According to optB88-vdW, monoclinic SnCdSr₄P₂As₂ [No. 6] has a hole mass (harmonic mean over directions) of 0.291 m_e.